Calculated properties

Cd2ZrF8·6H2O [C2/c, no. 15]
functional: r2SCAN+rVV10
high-frequency edge of the phonon DOS: 3486 cm⁻¹
highest zone-centre LO frequency: 3486 cm⁻¹
phonon band center: 886 cm⁻¹
Debye temperature from the mean phonon frequency: 1699 K
width of the largest phonon bandgap: 1587 cm⁻¹
ZPVE: 164.7 meV/atom

BaAgF6 [R-3m, no. 166]
functional: r²SCAN
remark: has imaginary modes; may be too low, without LO-TO splitting
high-frequency edge of the phonon DOS: 565 cm⁻¹

Sr5As2OSe [Cmc2_1, no. 36]
functional: r2SCAN+rVV10
high-frequency edge of the phonon DOS: 446 cm⁻¹
highest zone-centre LO frequency: 405 cm⁻¹
phonon band center: 141 cm⁻¹
Debye temperature from the mean phonon frequency: 271 K
width of the largest phonon bandgap: 53 cm⁻¹
ZPVE: 26.3 meV/atom

Nd2CoPtO6 [P2_1/c, no. 14]
functional: r2SCAN+U
high-frequency edge of the phonon DOS: 642 cm⁻¹
highest zone-centre LO frequency: 633 cm⁻¹
phonon band center: 319 cm⁻¹
Debye temperature from the mean phonon frequency: 612 K
width of the largest phonon bandgap: 13 cm⁻¹
ZPVE: 59.4 meV/atom

half-Heusler ErAuSn
functional: r²SCAN
remark: may be too low, without LO-TO splitting
high-frequency edge of the phonon DOS: 160 cm⁻¹

Sr2Ni(SeO3)3 [P-1, no. 2]
functional: r2SCAN+U
high-frequency edge of the phonon DOS: 851 cm⁻¹
highest zone-centre LO frequency: 849 cm⁻¹
phonon band center: 334 cm⁻¹
Debye temperature from the mean phonon frequency: 641 K
width of the largest phonon bandgap: 190 cm⁻¹
ZPVE: 62.1 meV/atom

InGeSe3 [P-31m]
functional: r2SCAN+rVV10
high-frequency edge of the phonon DOS: 326 cm⁻¹
phonon band center: 148 cm⁻¹
Debye temperature from the mean phonon frequency: 284 K
width of the largest phonon bandgap: 41 cm⁻¹
ZPVE: 27.5 meV/atom
isochoric specific heat capacity (298 K): 0.279 J/(g K)

Y3In5O12 [Ia-3d, no. 230]
functional: r²SCAN
high-frequency edge of the phonon DOS: 686 cm⁻¹
phonon band center: 313 cm⁻¹
Debye temperature from the mean phonon frequency: 600 K
width of the largest phonon bandgap: 29 cm⁻¹
ZPVE: 58.1 meV/atom
isochoric specific heat capacity (298 K): 0.389 J/(g K)

IrTaO4 [I41md]
functional: r²SCAN
high-frequency edge of the phonon DOS: 845 cm⁻¹
phonon band center: 390 cm⁻¹
Debye temperature from the mean phonon frequency: 748 K
width of the largest phonon bandgap: 65 cm⁻¹
ZPVE: 72.5 meV/atom
isochoric specific heat capacity (298 K): 0.250 J/(g K)

P2S7 [P-1, no. 2]
functional: r2SCAN+rVV10
high-frequency edge of the phonon DOS: 726 cm⁻¹
phonon band center: 279 cm⁻¹
Debye temperature from the mean phonon frequency: 535 K
width of the largest phonon bandgap: 126 cm⁻¹
ZPVE: 51.9 meV/atom
isochoric specific heat capacity (298 K): 0.652 J/(g K)

Ca2MgRuO6 [P2_1/c, no. 14]
functional: r²SCAN
remark: may be too low, without LO-TO splitting
high-frequency edge of the phonon DOS: 745 cm⁻¹

Na5PaS5 [C2/m]
functional: r²SCAN
high-frequency edge of the phonon DOS: 366 cm⁻¹
highest zone-centre LO frequency: 356 cm⁻¹
phonon band center: 176 cm⁻¹
Debye temperature from the mean phonon frequency: 338 K
width of the largest phonon bandgap: 0 cm⁻¹
ZPVE: 32.8 meV/atom